Computed values

Formula  Symmetry  Case  Functional  Computed lowest direct bandgap [eV]  lab value
YSc2GaN4  No. 166  -  HSE06  2.530  -
NaSbF4  No. 166  -  HSE06@PBE  5.001  -
Sb2Se3  -  sheet, -1% biaxial strain in its plane  HSE06  1.357  -
ScInGa2O6  No. 146  +2.4% biaxial strain in the (0001) plane  HSE06  4.150  -
HfGe5N8  No. 166  -  PBE0  3.222  -
CsKF2  P4/mmm  on the lattice of CsRbF2  LDA  4.979  -
wurtzite AlN  P63mc  -  HSE06@PBE  5.391  band gap 6.28 eV (hexagonal, 0 K)
LiYTe2  R3m  -  PBE  2.060  -